Computed values

glassy InGaZnO$_{4}$, O atom (bonded to 2 In, 1 Ga and 1 Zn; 3.13 Å from the defect) at an O vacancy (charge 0; the missing O was bonded to 3 In and 1 Ga; nearest metals In at 1.7 Å, In at 2.2 Å, Ga at 2.2 Å, In at 2.3 Å and Ga at 3.5 Å) / r2SCAN (remark: not checked against measurements; a learned potential made the glass; it may ionize in a larger cell; with the core hole its sign may differ) / initial-state contribution to the O 1s binding energy shift from the average over O atoms in the defect-free film: 0.09 eV / change in the atom's initial-state O 1s binding energy on introducing the defect: 0.04 eV